Cu2MgInS4 [I-42m] / DFT (r2SCAN) / formation enthalpy -0.77 eV per atom
Na₂NdDyS₄ [P2/m, no. 10] / r²SCAN shifted to the HSE06 gap (remark: 4f levels left out) / direct optical absorption onset E_onset at 1 μm⁻¹ 3.72 eV / calculated offset of the absorption onset above the band gap 0.63 eV / direct optical absorption onset E_onset at 10 μm⁻¹ 3.85 eV / α_direct at λ = 589 nm 0.00 per μm / theoretical maximum power conversion efficiency of a 0.5 μm thick solar cell from direct absorption 0.8 %
Ta5Mo4Fe [P4/mmm] / DFT (r2SCAN) / avg. Bader vol. (Ta) 15.4 Å3 / avg. Bader vol. (Mo) 17.6 Å3 / avg. Bader vol. (Fe) 14.9 Å3
Mg30MnVO32 [P4/mmm] / r²SCAN+U / absolute value of eQV_zz/h at the vanadium nucleus 0.315 MHz / highest zero-field quadrupole resonance frequency of the V nuclei 0.067 MHz